ScAlSi2O7 (C2, #5)
functional: PBE
remark: doubtful
harmonic mean of the directional hole effective masses: 2.760 m_e

Mn2Co2N (Cmmm, #65), +1.5% uniaxial deformation along [100]
functional: r2SCAN
density of states N(E) averaged over approximately E_F ± 0.2 eV: 0.663 states/eV per atom
spin polarisation near the Fermi level: -27.63 %
maximum local spin moment: 3.014 Bohr magnetons

BaGa2H2 (P-3m1), +3% uniaxial strain along [0001]
functional: PET-MAD-S 1.6 (machine-learned potential)
remark: without LO-TO splitting
highest-frequency Γ mode without LO–TO splitting: 1459 cm^-1

PbSi3C3Sn (P3m1, #156)
functional: rVV10
density of states N(E) averaged over approximately E_F ± 0.2 eV: 0.217 states/eV per atom